gaseous IrCp(CO)(NMe3) / PBE0-D3(BJ) / total dipole moment 4.62 D / energy of the highest occupied molecular orbital -4.58 eV / theoretical H-L gap 4.20 eV / zero-point energy (ZPE) 569.1 kJ mol⁻¹ / standard molar entropy S°_m(298 K) 475 J/(mol K) / harmonic wavenumber of the most intense infrared absorption 2010 cm⁻¹
gaseous MoO(CH3CH(CH3)O)Cl3 / ωB97X-D3(BJ) / permanent dipole moment 4.71 D
gaseous Y(SiH3)3 / PBE0-D3(BJ) / total dipole moment 3.13 D / energy of the highest occupied molecular orbital -6.66 eV / theoretical H-L gap 3.88 eV / zero-point energy (ZPE) 178.9 kJ mol⁻¹ / standard molar entropy S°_m(298 K) 479 J/(mol K) / harmonic wavenumber of the most intense infrared absorption 826 cm⁻¹
gaseous HfF4(OH2), name: aquatetrafluorohafnium / ωB97M-V without VV10//ωB97X-D3(BJ) / total dipole moment 4.89 D
gaseous Ru(EtCp)I / ωB97X-D3(BJ) / permanent dipole moment 4.67 D
Ge–Au pair (neutral atoms, isolated), lowest state identified, negative values mean the gold end is negative / scalar-relativistic r²SCAN / dipole moment with the atoms 0.35 Å apart -1.63 D / dipole moment with the atoms 0.4 Å apart -1.90 D / dipole moment with the atoms 0.45 Å apart -3.70 D / dipole moment with the atoms 0.5 Å apart -4.63 D / dipole moment with the atoms 0.6 Å apart -3.42 D / dipole moment with the atoms 0.7 Å apart -2.71 D
gaseous Ru(cymene)(chd), chd: 1,3-cyclohexadiene, cymene: p-cymene / PBE0-D3(BJ) / permanent electric dipole moment 2.15 D / HOMO level -5.27 eV / theoretical H-L gap 5.02 eV / zero-point energy (ZPE) 891.3 kJ mol⁻¹ / S° at 298 K 537 J/(mol K)
gaseous HfCl3 / PBE0-D3(BJ) / total dipole moment 0.00 D / energy of the highest occupied molecular orbital -6.13 eV / theoretical H-L gap 3.63 eV / zero-point energy (ZPE) 8.3 kJ mol⁻¹ / standard molar entropy S°_m(298 K) 347 J/(mol K) / harmonic wavenumber of the most intense infrared absorption 393 cm⁻¹